Calculated properties

With r²SCAN, we obtain for Cr$_{3}$RhS$_{6}$ (space group R-3, #148) a m$_{h}$* (ab plane) of 1.2 m_e and a hole effective mass along c of 1.3 m_e.

With HSE, we obtain for Tl$_{2}$CaCdCl$_{6}$ (space group P4mm, #99) a calculated band gap of 5.27 eV.

Calculations on Cs2CmBr6 (space group P-3m1) with r2SCAN+rVV10 yield a minimum Cm–Br interatomic distance of 2.79 Å and a closest Cs–Br contact distance of 3.82 Å.

With r²SCAN, we obtain for Ti$_{2}$Zn$_{2}$GaAl (space group P-6m2, #187) a Ga quadrupolar coupling constant C$_{Q}$ (absolute value) of 22.3 MHz, a highest NQR transition frequency for Ga of 11.2 MHz, an EFG tensor eigenvalue V$_{zz}$ for Al of 2.10 ×10²¹ V/m², an aluminum electric field gradient (EFG) asymmetry parameter of 0.00, an Al quadrupolar coupling constant C$_{Q}$ (absolute value) of 7.45 MHz and a highest NQR transition frequency for Al of 2.23 MHz.

With r²SCAN, we obtain for Pd14AgSn (space group P4/mmm) an average Bader charge of Pd of -0.08 e, an average Bader charge of Ag of 0.15 e and an average Bader charge of Sn of 0.93 e.

Calculations on CsSrCdBr5 (space group C2/c) with HSE yield a calculated smallest direct gap of 4.67 eV, a calculated band gap including spin-orbit coupling of 4.53 eV and a calculated minimum direct band gap with spin-orbit coupling of 4.53 eV.

With r²SCAN, we obtain for SrPt$_{2}$In$_{2}$ (space group C2/m, #12) a mean atomic volume of 23.9 A^3/atom.

With r2SCAN+rVV10, we obtain for C10H18N2NiO8 (space group P21/c) an E$_{hull}$ of 180 meV atom⁻¹, an E$_{coh}$ of 4.53 eV/atom and a density ρ of 1.69 g/cm3.

With r²SCAN, we obtain for Sc$_{6}$Ga$_{2}$Al (space group P-62m, #189) a volume magnetization μ$_{0M}$ of 0.20 T and a spin polarisation at the Fermi level of 26 %.

Calculations on Cs3TlW2S8 (space group P-3m1) with r2SCAN+rVV10 yield an electron effective mass of 1.40 m_e.

With r²SCAN, we obtain for CsWSbO6 (space group Ima2) a C44 of 104 GPa, a C55 of 78.7 GPa and a C66 of 86.1 GPa.

With r²SCAN, we obtain for Mg2NiAuN (space group P4/mmm) an unscreened intraband plasma energy of 3.03 eV, an unscreened plasma energy (minimum over polarisation directions) of 2.73 eV, a lowest plasmon energy of 3.82 eV, a transparency window width above the plasmon energy of 0.00 eV, a −ε′/ε″ (633 nm) of 0.12 and an absorptance averaged over the solar spectrum in the opaque limit of 40 %.